crystal  case  theory  remark  result
amorphous phase of In-Ga-Zn-O with 3:1:1 cation stoichiometry  O atom (bonded to 2 In and 1 Ga; to 3 In and 1 Ga without the defect; 2.41 Å from the defect) at an O vacancy (charge +2; the missing O was bonded to 4 In; nearest metals In at 2.4 Å, Ga at 2.4 Å, In at 2.6 Å, In at 2.7 Å and In at 2.7 Å)  HSE06 on r²SCAN geometries  such values missed their lab check; a learned potential made the glass; the structure isn't a minimum in HSE06  ¹⁷O quadrupolar coupling constant C_Q 1.47 MHz
amorphous InGaZnO4 (cooled at 270 K/ps)  24 Zn atoms, defect-free, quenched sample 1  LAK on r²SCAN geometries  such values missed their lab check; a learned potential made the glass  absolute zinc-67 quadrupolar coupling C_Q averaged over all zinc atoms 24.4 MHz; average absolute ⁶⁷Zn NQCC (C_Q) across the 21 sites bonded to 4 O atoms 23.1 MHz